V12CoSi3 (Pmmm)
functional: r2SCAN
CIELAB lightness L*: 83
CIELAB a*: 1
b* value: 3
C* value in CIELAB color space: 3

CaLa2Au8 (C2/m)
functional: r2SCAN
CIELAB lightness L*: 79
CIELAB a*: 0.00
b* value: 12
C* value in CIELAB color space: 12

Ba3Pr2UAs6 (C2/m)
functional: r2SCAN+rVV10
energy offset between the first and second valence bands: 0.12 eV

LaY2Te4 (Cmcm)
functional: r2SCAN+rVV10
volume: 33.1 Å³ per atom

Rb2MnTe2 (Ibam)
functional: r2SCAN+rVV10
mean Bader effective charge QB of Rb: 0.78 e
mean Bader effective charge QB of Mn: 0.89 e
mean Bader effective charge QB of Te: -1.22 e

Zn5Al2 (P4/mbm)
functional: r2SCAN
worst-axis resistivity scaling figure of merit ρ0 × λ: 12.8 ×10⁻¹⁶ Ω m²

CuSbSe3 (Cmc21)
functional: r2SCAN+rVV10
D(EF) with spin-orbit interaction: 0.68 per eV per atom

CuMg30FeO32 (P4/mmm)
functional: r2SCAN+U
calculated band gap Eg: 0.11 eV